We ran HSE06 on NbVB6 in Cm and found that its Debye temperature from elastic constants is 1116 K.